Computed values

Calculations on TiFeBe4 (Cmmm) with DFT (r2SCAN) yield a ρ of 3.84 g/cm3, an atomisation energy per atom of 4.23 eV per atom and a Fermi-level density of states of 0.37 per eV per atom.

Calculations on monoclinic F5V2 (C2/c, #15) with r2SCAN+U yield a ρ of 3.72 g/cm3.

Calculations on RbAuTe (Cmcm) with r2SCAN+rVV10 yield a ρ of 6.17 g/cm3, a signed distance to the hull of all other phases (positive above) of 34 meV atom⁻¹ and an atomisation energy per atom of 3.09 eV per atom.

With DFT (r2SCAN), we obtain for rhombohedral Bi3O6Y (R-3, #148) a ρ of 7.79 g/cm3, a signed distance to the hull of all other phases (positive above) of 88 meV atom⁻¹ and an atomisation energy per atom of 4.66 eV per atom.

With DFT (r2SCAN), we obtain for rhombohedral La2Rh3Si (R-3m, #166) (no spin) a ρ of 9.18 g/cm3, an atomisation energy per atom of 5.73 eV per atom and a Fermi-level density of states of 0.457 per eV per atom.

With DFT (r2SCAN), we obtain for monoclinic Cs2O11P4 (C2, #5) a ρ of 3.01 g/cm3 and an atomisation energy per atom of 5.02 eV per atom.

With DFT (r2SCAN), we obtain for trigonal LiMg2PS (P3m1, #156) a ρ of 1.99 g/cm3 and a signed distance to the hull of all other phases (positive above) of 104 meV atom⁻¹.

Calculations on tetragonal CuF6K2Ni (I4/mmm, #139) with DFT (r2SCAN) yield a ρ of 4.04 g/cm3, a signed distance to the hull of all other phases (positive above) of 14 meV atom⁻¹ and an atomisation energy per atom of 4.05 eV per atom.